Calculated properties

| Formula | Case | Method | Remark | Result |
|---|---|---|---|---|
| a-InGaZnO4 | O atom (bonded to 1 In, 1 Ga and 2 Zn; 3.06 Å from the defect) at an O vacancy (charge 0; the missing O was bonded to 1 Ga and 2 Zn; nearest metals Ga at 1.5 Å, Zn at 1.5 Å, Zn at 2.2 Å, Ga at 3.2 Å and Ga at 3.6 Å) | r2SCAN meta-GGA | such values missed their lab check; a learned potential made the glass | ¹⁷O NMR quadrupolar coupling parameter C_Q -2.71 MHz; asymmetry parameter η of the electric field gradient tensor 0.56 |
| amorphous SiO2 with 4.1 OH/nm² | RuO4 adsorbed on a full inhibitor layer of butyl(dimethylamino)dimethylsilane (bound by SiMe2(nBu)(NMe2) + H* → SiC6H15* + C2H7N; 2.1 per nm²), 1.45 nm² surface unit cell | transition-state theory on r2SCAN+rVV10 | not checked against measurements; one patch of a glass that a learned potential made; the slab has a lower form; with estimated vibrations | Arrhenius activation energy for molecular desorption (250 °C) 0.49 eV; log10 of the attempt frequency for molecular desorption in s⁻¹ at 250 °C 15.4; log10 of the first-order rate constant for molecular desorption in s⁻¹ at 150 °C 9.5; log10 of the first-order rate constant for molecular desorption in s⁻¹ at 250 °C 10.7; log10 of the first-order rate constant for molecular desorption in s⁻¹ at 350 °C 11.4 |